Simulation summary

Task: estimate the RPBE//rev-vdW-DF2 result for the reaction AlH(Me-amd)* → Al(Me-amd)* + H* on Ir(111) (Me-amd: N,N'-dimethylacetamidinate) (remark: a bond is so stretched that an adsorbate may be little more than its pieces).
Answer: activation barrier from the adsorbed reactant 0.18 eV